Simulation summary

formula & space group & system & method & remark & result \\
\hline
Al5As4Sb & I-4m2 & -0.5% uniaxial strain along [001] & DFT (PBEsol) & - & lowest optical phonon at the zone centre (negative if imaginary) 57.00 cm⁻¹; mean lattice thermal conductivity at 300 K 32.46 W/(m K); lattice thermal conductivity across the c axis at 300 K 38.37 W/(m K); mean lattice thermal conductivity at 300 K with a single isotope of each element 32.68 W/(m K) \\
MoSnS$_4$ & Cm & (100) biaxial strain, ε$_∥$ = +4.5%, ε$_⊥$ = 0 & rVV10 & - & lowest optical phonon at the zone centre (negative if imaginary) 60.30 cm⁻¹ \\
NbZr4TiN6 & P4mm & - & DFT (PBEsol) & - & lowest optical phonon at the zone centre (negative if imaginary) 93.96 cm⁻¹ \\
Pt$_5$W & P$\bar{6}$2m & - & DFT (r2SCAN) & - & lowest optical phonon at the zone centre (negative if imaginary) 73.50 cm⁻¹ \\
Ti3AuN & Pm-3m & +3% biaxial strain in the (001) plane & DFT (PBEsol) & - & lowest optical phonon at the zone centre (negative if imaginary) 121.3 cm⁻¹ \\
Hg3CdSe2Te2 & Pmm2 & - & DFT (r2SCAN) & - & lowest optical phonon at the zone centre (negative if imaginary) 16.06 cm⁻¹ \\
Cd2GeSiN4 & I-4 & - & DFT (PBEsol) & - & lowest optical phonon at the zone centre (negative if imaginary) 120.4 cm⁻¹; mean electronic relative permittivity 6.254; long-wavelength refractive index (mean over directions) 2.501; birefringence (extraordinary less ordinary index) -0.047 \\
HgPb$_6$STe$_6$ & R3m & - & DFT (PBEsol) & - & lowest optical phonon at the zone centre (negative if imaginary) 18.11 cm⁻¹ \\
Zn$_2$Pt$_2$IrNiTa$_2$ & C222 & (001) plane strained biaxially by -0.8% & DFT (r2SCAN) & - & lowest optical phonon at the zone centre (negative if imaginary) 72.16 cm⁻¹ \\
ordered Hg$_{0.5}$Cd$_{0.5}$Se$_{0.75}$Te$_{0.25}$ & Pm & (100) plane strained biaxially by +1.5% & Stillinger-Weber (force field) & - & lowest optical phonon at the zone centre (negative if imaginary) 51.14 cm⁻¹ \\
Nb$_2$YGe$_2$ & I4/mmm & fixed YV$_2$Ge$_2$ cell & DFT (PBEsol) & - & lowest optical phonon at the zone centre (negative if imaginary) 159.6 cm⁻¹ \\
Be$_2$PN$_3$ & Cmc2$_1$ & uniaxial strain ε = +0.75% along [001] & DFT (PBEsol) & - & lowest optical phonon at the zone centre (negative if imaginary) 314.5 cm⁻¹; mean electronic relative permittivity 4.687; long-wavelength refractive index (mean over directions) 2.165 \\
ordered Ga$_{0.4}$Al$_{0.6}$As & Cm & uniaxial strain ε = -2.4% along [100] & DFT (PBEsol) & - & lowest optical phonon at the zone centre (negative if imaginary) 68.20 cm⁻¹ \\
PtNiBr$_6$ & R$\bar{3}$ & - & hybrid DFT (HSE06) & not the ground state & lowest optical phonon at the zone centre (negative if imaginary) 64.10 cm⁻¹ \\
AlGaSc & P$\bar{6}$m2 & - & DFT (LDA) & - & lowest optical phonon at the zone centre (negative if imaginary) 101.8 cm⁻¹ \\
Sr$_2$Si$_3$Al$_5$ & P$\bar{4}$m2 & - & DFT (PBEsol) & - & lowest optical phonon at the zone centre (negative if imaginary) 67.66 cm⁻¹; resistivity from phonons at 300 K (in the basal plane) 20.09 μΩ cm; resistivity from phonons at 300 K (along c) 109.5 μΩ cm; electron-phonon coupling constant λ 0.655; electrons' mean free path at 300 K 5.536 nm \\
PtMn$_2$Ge & P4/mmm & - & SevenNet-0 (machine-learned potential) & - & lowest optical phonon at the zone centre (negative if imaginary) -72.38 cm⁻¹ \\
TlCs$_4$I$_4$Cl & I4 & - & PET-OMAD-S (machine-learned potential) & - & lowest optical phonon at the zone centre (negative if imaginary) 18.84 cm⁻¹ \\
LaSc2NC2 & P-3m1 & - & DFT (PBEsol) & - & lowest optical phonon at the zone centre (negative if imaginary) 114.1 cm⁻¹ \\
delafossite CuLaO$_2$ & R$\bar{3}$m & (0001) plane strained biaxially by -1.2% & DFT (PBEsol) & - & lowest optical phonon at the zone centre (negative if imaginary) 115.1 cm⁻¹ \\
ordered Cd$_{0.25}$Zn$_{0.75}$Se$_{0.75}$Te$_{0.25}$ & R3m & - & Stillinger-Weber (force field) & - & lowest optical phonon at the zone centre (negative if imaginary) 45.02 cm⁻¹ \\
Mg$_2$CaP$_2$ & P$\bar{3}$m1 & uniaxial strain ε = -2.4% along [0001] & DFT (PBEsol) & - & lowest optical phonon at the zone centre (negative if imaginary) 167.9 cm⁻¹; mean lattice thermal conductivity at 300 K 8.582 W/(m K); lattice thermal conductivity across the c axis at 300 K 8.549 W/(m K); lattice thermal conductivity along the c axis at 300 K 8.647 W/(m K); mean lattice thermal conductivity at 300 K with a single isotope of each element 8.800 W/(m K) \\
TiV$_2$SiC$_4$ & P3m1 & uniaxial strain ε = +1.5% along [0001] & DFT (r2SCAN) & - & lowest optical phonon at the zone centre (negative if imaginary) 100.6 cm⁻¹ \\
ordered Mg$_{0.25}$Hg$_{0.75}$S$_{0.5}$Te$_{0.5}$ & R3m & - & PET-OMAD-S (machine-learned potential) & - & lowest optical phonon at the zone centre (negative if imaginary) 16.66 cm⁻¹ \\
K$_2$PbSnBi$_2$ & P3m1, #156 & - & DFT (LDA) & - & lowest optical phonon at the zone centre (negative if imaginary) 27.98 cm⁻¹ \\
PbHgCu$_2$Se$_4$ & I$\bar{4}$2m & - & DFT (LDA) & - & lowest optical phonon at the zone centre (negative if imaginary) 40.80 cm⁻¹ \\
indium phosphide (InP) & P6$_3$/mmc & at 2 GPa & HSE12s & - & lowest optical phonon at the zone centre (negative if imaginary) 72.32 cm⁻¹ \\
Ga$_3$CuAs$_2$Se$_2$ & P$\bar{4}$m2 & - & DFT (r2SCAN) & - & lowest optical phonon at the zone centre (negative if imaginary) 56.35 cm⁻¹ \\
ordered In$_{0.8}$Ga$_{0.2}$P$_{0.6}$As$_{0.4}$ & R3m & uniaxial strain ε = -1.5% along [11$\bar{2}$0] & DFT (PBEsol) & - & lowest optical phonon at the zone centre (negative if imaginary) 32.60 cm⁻¹ \\
Zr3Rh2AuAl3 & P-62m & - & PET-MAD-S 1.6 (machine-learned potential) & - & lowest optical phonon at the zone centre (negative if imaginary) 96.03 cm⁻¹ \\
Ru$_3$Ti & Pm$\bar{3}$m & - & DFT (PBEsol) & - & lowest optical phonon at the zone centre (negative if imaginary) 141.9 cm⁻¹ \\
Sc$_3$C$_2$ & P$\bar{3}$m1 & at 15 GPa & MACE-MPA-0 (machine-learned potential) & doubtful: it relaxed to a cell whose proportions differ from the given one's by over 8% & lowest optical phonon at the zone centre (negative if imaginary) 161.8 cm⁻¹ \\